Within r2SCAN+rVV10, InK$_6$S$_4$ (space group P6$_3$mc, hexagonal) is found to have a band centre from the Fermi level (filled shells, S 3p) of -4.18 eV.
C$_{14}$H$_{16}$N$_2$NiO$_6$ (space group P2$_1$/c, monoclinic) was studied in HSE, where its theoretical least direct gap equals 4.22 eV.
InAcO$_2$Se (space group P2$_1$/m, monoclinic) was studied in HSE, where its theoretical band gap equals 2.56 eV.
Within r²SCAN, CuZnGa4 (space group I4/mcm) is found to have an electrons per atom (filled shells, Ga 4p) of 2.2 and a band centre from the Fermi level (filled shells, Ga 4p) of -4.12 eV.